Simulation summary

| formula | space group | case | theory | remark | result |
|---|---|---|---|---|---|
| Al6Ir3Co3Ta4 | C2 | - | MS-B86bl | - | theoretical band gap 0.00 eV |
| VNbIn2O8 | P2 | - | LDA | - | formation energy -2.50 eV per atom |
| Ir3Co | Pm-3m | -2.4% biaxial strain in the (001) plane | PET-OMAD-S (machine-learned potential) | - | energy relative to the unstrained cell 33.50 meV/atom; mean in-plane stress, positive in tension -17.64 GPa |
| ZnCu2MgO4 | Pmm2 | on the lattice of MgSn2ZnO4 | r2SCAN+rVV10 | - | net magnetic moment 0.23 μB per atom |
| AlBi2S4I | C2/m | +1% biaxial strain in the (001) plane | AM05 | - | theoretical band gap 1.39 eV |
| C24H16S2 | P21/c | - | rVV10 | - | hole mass (harmonic mean over directions) 2.186 m_e |
| Ni2Rh4WTa | C2 | - | GAM | doubtful: it includes the strain energy of another functional's geometry | energy relative to the Amm2 order 1.209 meV/atom |
| MnSrTeO6 | P312 | - | SCAN+rVV10 | - | volume 13.3 Å³ per atom |